Simulation summary

formula	case	method	remark	result
the gas-phase ligand exchange TaHCl4 + AlH3 → TaH2Cl3 + AlH2Cl	-	collision-limit rate theory on PBE0-D3(BJ)//ωB97X-D3(BJ)	not checked against measurements; no saddle was found, and the real rate may be far lower; one step's saddle wasn't found in DFT; the pair may be trapped as a complex	log10 of an upper limit on the rate constant (cm³ molecule⁻¹ s⁻¹) at 100 °C in the high-pressure limit -9.4; log10 of an upper limit on the rate constant (cm³ molecule⁻¹ s⁻¹) at 200 °C in the high-pressure limit -9.3; log10 of an upper limit on the rate constant (cm³ molecule⁻¹ s⁻¹) at 300 °C in the high-pressure limit -9.3; log10 of an upper limit on the rate constant (cm³ molecule⁻¹ s⁻¹) at 400 °C in the high-pressure limit -9.3
formation of RuH(dmbd)Br(CO)₂ by gas-phase oxidative addition of HBr to Ru(dmbd)(CO)₂	dmbd: 2,3-dimethylbutadiene	collision theory for hard spheres 5 Å across	not checked against measurements; no saddle was found, and the real rate may be far lower; may be far slower at low pressure	log10 of an upper limit on the rate constant (cm³ molecule⁻¹ s⁻¹) at 100 °C in the high-pressure limit -9.5; log10 of an upper limit on the rate constant (cm³ molecule⁻¹ s⁻¹) at 200 °C in the high-pressure limit -9.5; log10 of an upper limit on the rate constant (cm³ molecule⁻¹ s⁻¹) at 300 °C in the high-pressure limit -9.5; log10 of an upper limit on the rate constant (cm³ molecule⁻¹ s⁻¹) at 400 °C in the high-pressure limit -9.4
protolytic elimination of HCl from NbH₃Cl₂ + H₂ to form NbH₄Cl in the gas phase	-	collision-limit rate theory on ωB97M-V//ωB97X-D3(BJ)	this method missed its lab check on rates; no saddle was found, and the real rate may be far lower	log10 of an upper limit on the rate constant (cm³ molecule⁻¹ s⁻¹) at 100 °C in the high-pressure limit -35.0; log10 of an upper limit on the rate constant (cm³ molecule⁻¹ s⁻¹) at 200 °C in the high-pressure limit -29.1; log10 of an upper limit on the rate constant (cm³ molecule⁻¹ s⁻¹) at 300 °C in the high-pressure limit -25.4; log10 of an upper limit on the rate constant (cm³ molecule⁻¹ s⁻¹) at 400 °C in the high-pressure limit -22.7
gas-phase abstraction MoHCp(CO)3 + O → MoCp(CO)3 + OH	-	collision theory for hard spheres 5 Å across	not checked against measurements; no saddle was found, and the real rate may be far lower; the pair may be trapped as a complex	log10 of an upper limit on the rate constant (cm³ molecule⁻¹ s⁻¹) at 100 °C in the high-pressure limit -9.2; log10 of an upper limit on the rate constant (cm³ molecule⁻¹ s⁻¹) at 200 °C in the high-pressure limit -9.2; log10 of an upper limit on the rate constant (cm³ molecule⁻¹ s⁻¹) at 300 °C in the high-pressure limit -9.2; log10 of an upper limit on the rate constant (cm³ molecule⁻¹ s⁻¹) at 400 °C in the high-pressure limit -9.1
the gas-phase abstraction ScCp2Cl + GeH3 → ScCp2 + GeH3Cl	-	collision-limit rate theory on ωB97M-V//ωB97X-D3(BJ)	not checked against measurements; no saddle was found, and the real rate may be far lower	log10 of an upper limit on the rate constant (cm³ molecule⁻¹ s⁻¹) at 100 °C in the high-pressure limit -19.5; log10 of an upper limit on the rate constant (cm³ molecule⁻¹ s⁻¹) at 200 °C in the high-pressure limit -17.4; log10 of an upper limit on the rate constant (cm³ molecule⁻¹ s⁻¹) at 300 °C in the high-pressure limit -16.0; log10 of an upper limit on the rate constant (cm³ molecule⁻¹ s⁻¹) at 400 °C in the high-pressure limit -15.1
the gas-phase ligand exchange Ta((CH3)3CN)(N(CH3)2)3 + Al(CH3)2Cl → Ta((CH3)3CN)(N(CH3)2)2Cl + Al(N(CH3)2)(CH3)2	-	collision theory for hard spheres 5 Å across	not checked against measurements; no saddle was found, and the real rate may be far lower; the pair may be trapped as a complex	log10 of an upper limit on the rate constant (cm³ molecule⁻¹ s⁻¹) at 100 °C in the high-pressure limit -9.6; log10 of an upper limit on the rate constant (cm³ molecule⁻¹ s⁻¹) at 200 °C in the high-pressure limit -9.5; log10 of an upper limit on the rate constant (cm³ molecule⁻¹ s⁻¹) at 300 °C in the high-pressure limit -9.5; log10 of an upper limit on the rate constant (cm³ molecule⁻¹ s⁻¹) at 400 °C in the high-pressure limit -9.5
bimolecular gas-phase exchange TiH₂Br₂ + AlH₃ → TiH₃Br + AlH₂Br	-	collision-limit rate theory on ωB97M-V//ωB97X-D3(BJ)	not checked against measurements; no saddle was found, and the real rate may be far lower; the pair may lose H2 instead; one step's saddle wasn't found in DFT; the pair may be trapped as a complex	log10 of an upper limit on the rate constant (cm³ molecule⁻¹ s⁻¹) at 100 °C in the high-pressure limit -14.4; log10 of an upper limit on the rate constant (cm³ molecule⁻¹ s⁻¹) at 200 °C in the high-pressure limit -13.2; log10 of an upper limit on the rate constant (cm³ molecule⁻¹ s⁻¹) at 300 °C in the high-pressure limit -12.4; log10 of an upper limit on the rate constant (cm³ molecule⁻¹ s⁻¹) at 400 °C in the high-pressure limit -11.8
gas-phase ligand exchange NiH(tmeda)Cl + AlH3 → NiH2(tmeda) + AlH2Cl	tmeda: tetramethylethylenediamine	collision-limit rate theory on r²SCAN-D4//ωB97X-D3(BJ)	not checked against measurements; no saddle was found, and the real rate may be far lower; a ground state's spin is unsure; needs a change of spin, so may be far slower; the pair may be trapped as a complex	upper limit on log10 of the high-pressure limiting rate coefficient in cm³ molecule⁻¹ s⁻¹ for the triplet channel at 100 °C -9.4; upper limit on log10 of the high-pressure limiting rate coefficient in cm³ molecule⁻¹ s⁻¹ for the triplet channel at 200 °C -9.3; upper limit on log10 of the high-pressure limiting rate coefficient in cm³ molecule⁻¹ s⁻¹ for the triplet channel at 300 °C -9.3; upper limit on log10 of the high-pressure limiting rate coefficient in cm³ molecule⁻¹ s⁻¹ for the triplet channel at 400 °C -9.2
bimolecular gas-phase exchange AlH₂F + BH₃ → AlH₃ + BH₂F	-	collision-limit rate theory on PBE0-D3(BJ)//ωB97X-D3(BJ)	not checked against measurements; no saddle was found, and the real rate may be far lower; the pair may be trapped as a complex	log10 of an upper limit on the rate constant (cm³ molecule⁻¹ s⁻¹) at 100 °C in the high-pressure limit -13.9; log10 of an upper limit on the rate constant (cm³ molecule⁻¹ s⁻¹) at 200 °C in the high-pressure limit -12.9; log10 of an upper limit on the rate constant (cm³ molecule⁻¹ s⁻¹) at 300 °C in the high-pressure limit -12.2; log10 of an upper limit on the rate constant (cm³ molecule⁻¹ s⁻¹) at 400 °C in the high-pressure limit -11.8
gas-phase reaction of SnCl₂ with (CH₃)₂NNH₂ giving Sn(CH₃N(CH₃)NH)Cl and HCl	-	collision-limit rate theory on PBE0-D3(BJ)//ωB97X-D3(BJ)	the same calculation in ωB97M-V missed its lab check on rates; no saddle was found, and the real rate may be far lower	log10 of an upper limit on the rate constant (cm³ molecule⁻¹ s⁻¹) at 100 °C in the high-pressure limit -21.1; log10 of an upper limit on the rate constant (cm³ molecule⁻¹ s⁻¹) at 200 °C in the high-pressure limit -19.0; log10 of an upper limit on the rate constant (cm³ molecule⁻¹ s⁻¹) at 300 °C in the high-pressure limit -17.6; log10 of an upper limit on the rate constant (cm³ molecule⁻¹ s⁻¹) at 400 °C in the high-pressure limit -16.6
gas-phase ligand exchange CuCl + Si(CH3)3(N(CH3)2) → Cu(N(CH3)2) + SiCl(CH3)3	-	collision-limit rate theory on CCSD(T)//ωB97X-D3(BJ)	not checked against measurements; no saddle was found, and the real rate may be far lower; the pair may be trapped as a complex	log10 of an upper limit on the rate constant (cm³ molecule⁻¹ s⁻¹) at 100 °C in the high-pressure limit -21.1; log10 of an upper limit on the rate constant (cm³ molecule⁻¹ s⁻¹) at 200 °C in the high-pressure limit -18.4; log10 of an upper limit on the rate constant (cm³ molecule⁻¹ s⁻¹) at 300 °C in the high-pressure limit -16.7; log10 of an upper limit on the rate constant (cm³ molecule⁻¹ s⁻¹) at 400 °C in the high-pressure limit -15.4
protolytic elimination of HCl from YCl₃ + CH₃OH to form Y(CH₃O)Cl₂ in the gas phase	-	collision-limit rate theory on r²SCAN-D4//ωB97X-D3(BJ)	the same calculation in ωB97M-V missed its lab check on rates; no saddle was found, and the real rate may be far lower; the pair may be trapped as a complex	log10 of an upper limit on the rate constant (cm³ molecule⁻¹ s⁻¹) at 100 °C in the high-pressure limit -13.6; log10 of an upper limit on the rate constant (cm³ molecule⁻¹ s⁻¹) at 200 °C in the high-pressure limit -12.7; log10 of an upper limit on the rate constant (cm³ molecule⁻¹ s⁻¹) at 300 °C in the high-pressure limit -12.1; log10 of an upper limit on the rate constant (cm³ molecule⁻¹ s⁻¹) at 400 °C in the high-pressure limit -11.7
vapor-phase SiHCl insertion into a bond of Ta(CH₃)₃Cl₂ producing Ta(SiHClCH₃)(CH₃)₂Cl₂	-	collision theory for hard spheres 5 Å across	not checked against measurements; no saddle was found, and the real rate may be far lower; may be far slower at low pressure	log10 of an upper limit on the rate constant (cm³ molecule⁻¹ s⁻¹) at 100 °C in the high-pressure limit -9.5; log10 of an upper limit on the rate constant (cm³ molecule⁻¹ s⁻¹) at 200 °C in the high-pressure limit -9.5; log10 of an upper limit on the rate constant (cm³ molecule⁻¹ s⁻¹) at 300 °C in the high-pressure limit -9.4; log10 of an upper limit on the rate constant (cm³ molecule⁻¹ s⁻¹) at 400 °C in the high-pressure limit -9.4
protolytic elimination of HCl from TaH₃Cl₂ + H₂ to form TaH₄Cl in the gas phase	-	collision-limit rate theory on PW6B95-D3(BJ)//ωB97X-D3(BJ)	the same calculation in ωB97M-V missed its lab check on rates; no saddle was found, and the real rate may be far lower	log10 of an upper limit on the rate constant (cm³ molecule⁻¹ s⁻¹) at 100 °C in the high-pressure limit -35.8; log10 of an upper limit on the rate constant (cm³ molecule⁻¹ s⁻¹) at 200 °C in the high-pressure limit -29.8; log10 of an upper limit on the rate constant (cm³ molecule⁻¹ s⁻¹) at 300 °C in the high-pressure limit -25.9; log10 of an upper limit on the rate constant (cm³ molecule⁻¹ s⁻¹) at 400 °C in the high-pressure limit -23.2
abstraction reaction MoF₆ + GeH₃ → MoF₅ + GeH₃F in the gas phase	-	collision theory for hard spheres 5 Å across	not checked against measurements; no saddle was found, and the real rate may be far lower	log10 of an upper limit on the rate constant (cm³ molecule⁻¹ s⁻¹) at 100 °C in the high-pressure limit -9.5; log10 of an upper limit on the rate constant (cm³ molecule⁻¹ s⁻¹) at 200 °C in the high-pressure limit -9.5; log10 of an upper limit on the rate constant (cm³ molecule⁻¹ s⁻¹) at 300 °C in the high-pressure limit -9.4; log10 of an upper limit on the rate constant (cm³ molecule⁻¹ s⁻¹) at 400 °C in the high-pressure limit -9.4
gas-phase ligand exchange via proton transfer ScBr₃ + HN(CH₃)₂ → Sc(N(CH₃)₂)Br₂ + HBr	-	collision-limit rate theory on PBE0-D3(BJ)//ωB97X-D3(BJ)	the same calculation in ωB97M-V missed its lab check on rates; no saddle was found, and the real rate may be far lower; the pair may be trapped as a complex	log10 of an upper limit on the rate constant (cm³ molecule⁻¹ s⁻¹) at 100 °C in the high-pressure limit -21.1; log10 of an upper limit on the rate constant (cm³ molecule⁻¹ s⁻¹) at 200 °C in the high-pressure limit -18.7; log10 of an upper limit on the rate constant (cm³ molecule⁻¹ s⁻¹) at 300 °C in the high-pressure limit -17.2; log10 of an upper limit on the rate constant (cm³ molecule⁻¹ s⁻¹) at 400 °C in the high-pressure limit -16.1
the gas-phase abstraction SiH3N(CH3)2 + Br → SiH3N(CH2)(CH3) + HBr	-	collision-limit rate theory on ωB97M-V//ωB97X-D3(BJ)	no saddle was found, and the real rate may be far lower	log10 of an upper limit on the rate constant (cm³ molecule⁻¹ s⁻¹) at 100 °C in the high-pressure limit -10.8; log10 of an upper limit on the rate constant (cm³ molecule⁻¹ s⁻¹) at 200 °C in the high-pressure limit -10.1; log10 of an upper limit on the rate constant (cm³ molecule⁻¹ s⁻¹) at 300 °C in the high-pressure limit -9.8; log10 of an upper limit on the rate constant (cm³ molecule⁻¹ s⁻¹) at 400 °C in the high-pressure limit -9.5
bimolecular gas-phase exchange NbH₃F₂ + AlH₃ → NbH₄F + AlH₂F	-	collision-limit rate theory on PW6B95-D3(BJ)//ωB97X-D3(BJ)	not checked against measurements; no saddle was found, and the real rate may be far lower; the pair may be trapped as a complex	log10 of an upper limit on the rate constant (cm³ molecule⁻¹ s⁻¹) at 100 °C in the high-pressure limit -14.1; log10 of an upper limit on the rate constant (cm³ molecule⁻¹ s⁻¹) at 200 °C in the high-pressure limit -12.8; log10 of an upper limit on the rate constant (cm³ molecule⁻¹ s⁻¹) at 300 °C in the high-pressure limit -11.9; log10 of an upper limit on the rate constant (cm³ molecule⁻¹ s⁻¹) at 400 °C in the high-pressure limit -11.3
protolytic elimination of HF from GaF₃ + CH₃CH₂OH to form Ga(CH₃CH₂O)F₂ in the gas phase	-	collision-limit rate theory on CCSD(T)//ωB97X-D3(BJ)	the same calculation in ωB97M-V missed its lab check on rates; no saddle was found, and the real rate may be far lower; the pair may be trapped as a complex	log10 of an upper limit on the rate constant (cm³ molecule⁻¹ s⁻¹) at 100 °C in the high-pressure limit -11.2; log10 of an upper limit on the rate constant (cm³ molecule⁻¹ s⁻¹) at 200 °C in the high-pressure limit -11.0; log10 of an upper limit on the rate constant (cm³ molecule⁻¹ s⁻¹) at 300 °C in the high-pressure limit -10.8; log10 of an upper limit on the rate constant (cm³ molecule⁻¹ s⁻¹) at 400 °C in the high-pressure limit -10.6
protolytic elimination of HF from TiH₃F + H₂ to form TiH₄ in the gas phase	-	collision-limit rate theory on PBE0-D3(BJ)//ωB97X-D3(BJ)	the same calculation in ωB97M-V missed its lab check on rates; no saddle was found, and the real rate may be far lower	log10 of an upper limit on the rate constant (cm³ molecule⁻¹ s⁻¹) at 100 °C in the high-pressure limit -41.1; log10 of an upper limit on the rate constant (cm³ molecule⁻¹ s⁻¹) at 200 °C in the high-pressure limit -34.3; log10 of an upper limit on the rate constant (cm³ molecule⁻¹ s⁻¹) at 300 °C in the high-pressure limit -29.8; log10 of an upper limit on the rate constant (cm³ molecule⁻¹ s⁻¹) at 400 °C in the high-pressure limit -26.6
the gas-phase protolysis ScCl3 + CH3CH2OH → Sc(CH3CH2O)Cl2 + HCl	-	collision-limit rate theory on ωB97M-V//ωB97X-D3(BJ)	this method missed its lab check on rates; no saddle was found, and the real rate may be far lower; the pair may be trapped as a complex	log10 of an upper limit on the rate constant (cm³ molecule⁻¹ s⁻¹) at 100 °C in the high-pressure limit -10.5; log10 of an upper limit on the rate constant (cm³ molecule⁻¹ s⁻¹) at 200 °C in the high-pressure limit -10.3; log10 of an upper limit on the rate constant (cm³ molecule⁻¹ s⁻¹) at 300 °C in the high-pressure limit -10.2; log10 of an upper limit on the rate constant (cm³ molecule⁻¹ s⁻¹) at 400 °C in the high-pressure limit -10.0
the gas-phase protolysis AlCl3 + CH3CH2OH → Al(CH3CH2O)Cl2 + HCl	-	collision-limit rate theory on CCSD(T)//ωB97X-D3(BJ)	the same calculation in ωB97M-V missed its lab check on rates; no saddle was found, and the real rate may be far lower; the pair may be trapped as a complex	log10 of an upper limit on the rate constant (cm³ molecule⁻¹ s⁻¹) at 100 °C in the high-pressure limit -11.5; log10 of an upper limit on the rate constant (cm³ molecule⁻¹ s⁻¹) at 200 °C in the high-pressure limit -11.1; log10 of an upper limit on the rate constant (cm³ molecule⁻¹ s⁻¹) at 300 °C in the high-pressure limit -10.9; log10 of an upper limit on the rate constant (cm³ molecule⁻¹ s⁻¹) at 400 °C in the high-pressure limit -10.8
gas-phase ligand exchange Al(CH3)2Cl + Al(N(CH3)2)3 → Al(N(CH3)2)(CH3)2 + Al(N(CH3)2)2Cl	-	collision theory for hard spheres 5 Å across	not checked against measurements; no saddle was found, and the real rate may be far lower; the pair may be trapped as a complex	log10 of an upper limit on the rate constant (cm³ molecule⁻¹ s⁻¹) at 100 °C in the high-pressure limit -9.6; log10 of an upper limit on the rate constant (cm³ molecule⁻¹ s⁻¹) at 200 °C in the high-pressure limit -9.5; log10 of an upper limit on the rate constant (cm³ molecule⁻¹ s⁻¹) at 300 °C in the high-pressure limit -9.5; log10 of an upper limit on the rate constant (cm³ molecule⁻¹ s⁻¹) at 400 °C in the high-pressure limit -9.5
protolytic elimination of HF from Ru(CH₃O)F₄ + CH₃OH to form Ru(CH₃O)₂F₃ in the gas phase	-	collision-limit rate theory on PW6B95-D3(BJ)//ωB97X-D3(BJ)	the same calculation in ωB97M-V missed its lab check on rates; no saddle was found, and the real rate may be far lower; a ground state's spin is unsure; needs a change of spin, so may be far slower	log10 of an upper bound on the rate constant in cm³ molecule⁻¹ s⁻¹ (100 °C, quartet path, high-pressure limit) -9.4; log10 of an upper bound on the rate constant in cm³ molecule⁻¹ s⁻¹ (200 °C, quartet path, high-pressure limit) -9.4; log10 of an upper bound on the rate constant in cm³ molecule⁻¹ s⁻¹ (300 °C, quartet path, high-pressure limit) -9.4; log10 of an upper bound on the rate constant in cm³ molecule⁻¹ s⁻¹ (400 °C, quartet path, high-pressure limit) -9.5